At the r2SCAN+U+rVV10 level, AgCrF6 (P-1) shows a saturation magnetisation μ_0M_s of 0.12 T.

At the DFT-r2SCAN level, a neutral Ga monovacancy in cubic Ga4As3N (No. 215) (under gallium-rich conditions) shows a formation energy without structural relaxation of 3.67 eV.

At the r2SCAN+U level, the monoclinic SrMo3O6(PO4)2 (10-1) surface (No. 11) (top layer O, then MoO3, from the bulk band edges) shows an ionisation energy of 5.90 eV.

At the DFT-r2SCAN level, the orthorhombic TiW (011) surface (No. 59) (top layer TiW, then TiW) shows a surface energy per unit area of 2.92 J m-2.

According to DFT-HSE06, the monoclinic MnTe2S6 (100) surface (No. 12) (top layer S, then Te, from the bulk band edges) has an E_vac − E_CBM of 5.66 eV.

At the DD-RSH-CAM level, a Li substitutional on Ca in ekanite (Ca2ThSi8O20) (remark: further charges may be stable) shows an E(0/-) - E_VBM of 3.19 eV and an E_CBM - E(0/-) of 6.17 eV.

According to r2SCAN with HSE06 band edges, S on Hg's site in Mg3HgS4 (Pmn21) has a number of unpaired spins in charge state +2 of 0.00, a number of unpaired spins in charge state +1 of 1, a number of unpaired spins in charge state 0 of 0.00, a number of unpaired spins in charge state -1 of 1 and a number of unpaired spins in charge state -2 of 0.00.

According to DFT-r2SCAN, the rhombohedral Li(O2)4 (02-21) surface (No. 166) (top layer O (out of 4 O), then O (out of 4 O) and Li) has a work function φ of 4.81 eV.

At the r2SCAN with HSE06 band edges level, Ba vacancy in Ba2Ga6O11 (Pnnm) (site 4g at 0.03 0.15 0) (remark: further charges may be stable) shows a number of unpaired spins in charge state -1 of 1 and a number of unpaired spins in charge state -2 of 0.00.

According to DFT-HSE06, the rhombohedral Ga3VO7 (11-20) surface (No. 160) (top layer GaO, then O, from the bulk band edges) has an E_vac − E_CBM of 4.11 eV.

At the r2SCAN with HSE06 band edges level, a Mn substitutional on Si in rhombohedral Si5O(PO4)6 (No. 148) (Wyckoff position 6c at (0, 0, 0.43)) (remark: further charges may be stable) shows an E(0/-) - E_VBM of 2.63 eV, an E_CBM - E(0/-) of 5.22 eV, an E(-/2-) - E_VBM of 4.55 eV and an E_CBM - E(-/2-) of 3.29 eV.

At the r2SCAN+rVV10 with HSE06 band edges level, a S substitutional on N in triclinic C17H16N2 (No. 2) (Wyckoff 2i, at 0.17 0.87 0.19 in direct coordinates) shows a number of unpaired spins in charge state +1 of 0.00, a number of unpaired spins in charge state 0 of 1 and a number of unpaired spins in charge state -1 of 0.00.

At the r2SCAN+rVV10 level, the (10-1) surface of TcSbO2F8 (P21/c) (ending in 2 F over F) shows a surface energy per unit area of 0.22 J m-2.

According to DFT-HSE06, an O interstitial in zircon-type ScVO4 has an E(2+/+) - E_VBM of 0.13 eV, an E_CBM - E(2+/+) of 4.11 eV, an E(+/0) - E_VBM of 1.08 eV, an E_CBM - E(+/0) of 3.17 eV, an E(0/2-) - E_VBM of 3.06 eV and an E_CBM - E(0/2-) of 1.18 eV.

According to DFT-HSE06, a Li substitutional on Cd in tetragonal ordered Cu2Cd0.5Zn0.5SnS4 (No. 111) has an E(0/-) - E_VBM of 0.06 eV and an E_CBM - E(0/-) of 1.07 eV.

At the r2SCAN+rVV10 level, the dilute limit of Ge doping in black P (No. 64) (remark: it replaces P) shows an E_sol relative to the pure solute element of 0.61 eV, a dissolution energy at saturation of 0.65 eV and a volume change of 1.8 Å³ per solute atom.